According to MACE-MPA-0 (machine-learned potential), Ta2NbN3 [Imm2] has a lowest Γ-point phonon frequency excluding acoustic modes (imaginary reported as negative) of 15.19 1/cm.
At the PBEsol level, InAl2P2As [P3m1] shows a lowest Γ-point phonon frequency excluding acoustic modes (imaginary reported as negative) of 54.40 1/cm.
At the PBE level, Ti2NbCN2 [Immm] shows a lowest Γ-point phonon frequency excluding acoustic modes (imaginary reported as negative) of 188.8 1/cm.
According to PET-OMAD-S (machine-learned potential), AgCu2Al3 [P2/m] has a lowest Γ-point phonon frequency excluding acoustic modes (imaginary reported as negative) of 92.40 1/cm.
According to PET-OMat-S (machine-learned potential), In3Ga2PAs4 [R3m] has a lowest Γ-point phonon frequency excluding acoustic modes (imaginary reported as negative) of 32.08 1/cm.
At the PET-OMat-S (machine-learned potential) level, CoCuSi4 [R-3m] shows a lowest Γ-point phonon frequency excluding acoustic modes (imaginary reported as negative) of 89.80 1/cm.
At the MACE-MPA-0 (machine-learned potential) level, L10 PdNi shows a lowest Γ-point phonon frequency excluding acoustic modes (imaginary reported as negative) of 166.5 1/cm.
According to PBE, ordered AlP0.2As0.8 [R3m] has a lowest Γ-point phonon frequency excluding acoustic modes (imaginary reported as negative) of 52.91 1/cm.
According to PBEsol, BaPbSn2S4 [C2/m] has a lowest Γ-point phonon frequency excluding acoustic modes (imaginary reported as negative) of 49.10 1/cm.
At the PET-OMAD-S (machine-learned potential) level, Ti2AgCu [P4mm] shows a lowest Γ-point phonon frequency excluding acoustic modes (imaginary reported as negative) of 151.0 1/cm.
At the PBE level, In2GaAlSb4 [R3m] shows a lowest Γ-point phonon frequency excluding acoustic modes (imaginary reported as negative) of 29.75 1/cm.
According to MACE-MPA-0 (machine-learned potential), Ni3Cd2Sn2 [C2/m] has a lowest Γ-point phonon frequency excluding acoustic modes (imaginary reported as negative) of 57.31 1/cm.
At the PET-MAD-S 1.6 (machine-learned potential) level, ZnSiBi2 [R3m] shows a lowest Γ-point phonon frequency excluding acoustic modes (imaginary reported as negative) of 35.95 1/cm.
At the PET-MAD-S 1.6 (machine-learned potential) level, TiMoSi2 [Pmn21] (remark: doubtful: it relaxed to a cell whose proportions differ from the given one's by over 8%) shows a lowest Γ-point phonon frequency excluding acoustic modes (imaginary reported as negative) of 175.8 1/cm.
At the SevenNet-l3i5 (machine-learned potential) level, AgInCuSn [Pmn21] shows a lowest Γ-point phonon frequency excluding acoustic modes (imaginary reported as negative) of 42.70 1/cm.
At the PBE level, Nb3NiZn [I4mm] shows a lowest Γ-point phonon frequency excluding acoustic modes (imaginary reported as negative) of 98.82 1/cm.